Computed values

1. CsIn$_{4}$I$_{5}$ (space group R$\bar{3}$m): vdW-DF3-opt2 hole mass (harmonic mean over directions) 0.608 m_e